With DFT (r2SCAN), we obtain for substitutional Fe on the Ni site (Fe_Ni) in Y2NiGe3 (space group P6/mmm, no. 191) (1 out of 4) a density of states within about 0.4 eV of the Fermi level of 0.381 states/eV per atom, a spin polarisation near the Fermi level of -10.47 % and a largest spin moment on one atom of 2.191 μB.